DFT results

| Crystal | Space group | System | Theory | Remark | Result |
|---|---|---|---|---|---|
| 2H-NbSe<sub>2</sub> | - | (0001) biaxial strain, ε = +3% | mBEEF | - | density of states within about 0.2 eV of the Fermi level 1.027 states/eV per atom |
| φ-AgIn<sub>2</sub> | I4/mcm | -3% (001) biaxial strain, out-of-plane dimension fixed | HSE | - | density of states within about 0.2 eV of the Fermi level 0.320 states/eV per atom; mean in-plane stress, positive in tension -4.525 GPa |
| GaAlO<sub>2</sub> | R-3m | +1.2% [1-100] uniaxial strain | AM05 | - | density of states within about 0.2 eV of the Fermi level 0.025 states/eV per atom; energy relative to the unstrained cell 1.302 meV/atom; uniaxial stress, positive in tension 3.558 GPa |
| B2 PtAl | Pm-3m | - | LDA | - | density of states within about 0.2 eV of the Fermi level 0.334 states/eV per atom; mean Fermi velocity 9.409 10⁵ m/s |
| BaZnAuGa<sub>2</sub> | Imm2 | lattice fixed to that of BaMgAuGa<sub>2</sub> | vdW-DF2 | - | density of states within about 0.2 eV of the Fermi level 0.578 states/eV per atom |
| C54-TiSi<sub>2</sub> | - | (010) biaxial strain, ε = +1% | HISS | - | density of states within about 0.2 eV of the Fermi level 0.273 states/eV per atom |
| BaZn2SiGe | Imm2 | - | vdW-DF-C09 | - | density of states within about 0.2 eV of the Fermi level 0.262 states/eV per atom |
| BaCu2 | Fd-3m | - | OFR2 | - | density of states within about 0.2 eV of the Fermi level 0.360 states/eV per atom |
| ScZn<sub>2</sub>Sb | I4/mmm | lattice fixed to that of ScAu<sub>2</sub>Sb | HISS | - | density of states within about 0.2 eV of the Fermi level 0.519 states/eV per atom; mean Fermi velocity 7.511 10⁵ m/s |
| Nb<sub>2</sub>Ti<sub>2</sub>CN<sub>3</sub> | Pm | - | GGA-PBEsol | - | density of states within about 0.2 eV of the Fermi level 0.684 states/eV per atom; shear modulus (Hill average) 164.0 GPa; Young's modulus (Hill average) 413.9 GPa; Poisson's ratio (Hill average) 0.262; longitudinal speed of sound in a polycrystal 8.668 km/s; transverse speed of sound in a polycrystal 4.923 km/s |
| SrLaCo<sub>2</sub>N<sub>2</sub> | P-4m2 | lattice fixed to that of SrLaRh<sub>2</sub>N<sub>2</sub> | vdW-DF-cx | - | density of states within about 0.2 eV of the Fermi level 0.890 states/eV per atom; spin polarisation near the Fermi level -31.81 %; largest spin moment on one atom 0.516 μB |
| Zn4OTe3 | P-43m | -1.5% biaxial strain in the (001) plane | r²SCAN+SOC | doubtful | density of states within about 0.2 eV of the Fermi level 0.136 states/eV per atom |
| Sr<sub>2</sub>Cd<sub>4</sub>AlInSi<sub>2</sub> | C2 | P = 1 GPa | LDA | - | density of states within about 0.2 eV of the Fermi level 0.231 states/eV per atom |
| LaTaSbO | P4/nmm | - | GGA-PBEsol | - | density of states within about 0.2 eV of the Fermi level 0.583 states/eV per atom |
| Pb<sub>3</sub>SnO | Pm-3m | lattice fixed to that of Ca<sub>3</sub>SnO | GGA-PBEsol | - | density of states within about 0.2 eV of the Fermi level 0.214 states/eV per atom |
| La<sub>6</sub>Al<sub>2</sub>O | Fm-3m | - | GGA-PBEsol | - | density of states within about 0.2 eV of the Fermi level 1.014 states/eV per atom; shear modulus (Hill average) 27.15 GPa; Young's modulus (Hill average) 66.92 GPa; elastic constant C11 79.66 GPa; elastic constant C12 22.71 GPa; elastic constant C44 26.30 GPa |